Simulation summary

r2SCAN+U gives SrNi4O8(01-15) surface [R-3m, no. 166] a surface energy of 0.87 J/m². r2SCAN+rVV10 gives Mo3Ni3N(110) surface [Fd-3m, no. 227] a surface energy of 3.07 J/m². r²SCAN gives Ca3Bi2O(110) surface [Cmcm, no. 63] a surface energy of 0.55 J/m². r²SCAN predicts that Tb4Rh7As6(110) surface [Im-3m, no. 229] has a surface energy of 1.48 J/m². r²SCAN gives ZrRu3C(110) surface [Pm-3m, no. 221] a surface energy of 2.86 J/m². r²SCAN predicts that the (210) surface of Ba2MgUO6 [Fm-3m] has a surface energy of 1.05 J/m². r2SCAN+rVV10 predicts that the (111) surface of Ti2AlSi3 [Amm2] has a surface energy of 2.06 J/m². r2SCAN+rVV10 predicts that Al4B6O15(40-41) surface [R3, no. 146] (remark: may be polar) has a surface energy of 1.58 J/m². r²SCAN predicts that the (101) surface of Mn4Ni15Ga [P4/mmm] has a surface energy of 2.55 J/m². r2SCAN+rVV10 predicts that the (103) surface of ZnGaAlS4 [I-4] has a surface energy of 0.86 J/m². r2SCAN+rVV10 gives GeSi2Se6(11-1) surface [C2/c, no. 15] a surface energy of 0.40 J/m². r²SCAN gives CoNi6Al(111) surface [P4/mmm, no. 123] a surface energy of 2.40 J/m². r2SCAN+rVV10 predicts that KNa2Sb(111) surface [Fm-3m, no. 225] has a surface energy of 0.40 J/m². r²SCAN gives the (11-20) surface of Sc5Te3 [P63/mcm] a surface energy of 0.67 J/m². r²SCAN gives the (20-21) surface of Nb2CP [P63/mmc] a surface energy of 2.06 J/m². r²SCAN gives SiTeS(10-1) surface [C2/m, no. 12] a surface energy of 0.04 J/m². r2SCAN+rVV10 predicts that Y2Zr3Si4(110) surface [P41212, no. 92] has a surface energy of 1.80 J/m². r²SCAN predicts that the (100) surface of sulvanite-type Cu3VTe4 [P-43m] has a surface energy of 0.43 J/m². r2SCAN+rVV10 predicts that NdSe2(212) surface [P21/c, no. 14] has a surface energy of 0.83 J/m². r²SCAN predicts that AlB2-type LuB2(0001) surface has a surface energy of 3.19 J/m². r²SCAN gives the (001) surface of Ni5Si [P4/mmm] a surface energy of 2.38 J/m². r²SCAN gives the (111) surface of NbCuGa [Amm2] a surface energy of 2.11 J/m². r²SCAN predicts that Y2NiInGe5(111) surface [Amm2, no. 38] (no spin) has a surface energy of 0.95 J/m². r²SCAN gives the (11-20) surface of Nb2Co3Ga [P63/mmc] a surface energy of 2.45 J/m². r²SCAN predicts that Fe3InSn2(10-10) surface [P6/mmm, no. 191] has a surface energy of 1.19 J/m². r2SCAN+rVV10 predicts that Mg2ZnTe3(010) surface [Cc, no. 9] has a surface energy of 0.44 J/m². r²SCAN gives Y6Ir5(001) surface [I4/mmm, no. 139] a surface energy of 0.82 J/m². r²SCAN predicts that the (100) surface of LuOsB2 [Pnma] has a surface energy of 2.64 J/m². RPBE gives Pd4ZnSi(103) surface [Pnma, no. 62] a surface energy of 1.12 J/m². r²SCAN predicts that La3Ni4Ga4(110) surface [I-43m, no. 217] has a surface energy of 1.24 J/m². r²SCAN predicts that ScPd3Au2(131) surface [Cmmm, no. 65] has a surface energy of 1.34 J/m². r²SCAN predicts that Zr3Ru4In(10-11) surface [R-3m, no. 166] has a surface energy of 2.37 J/m².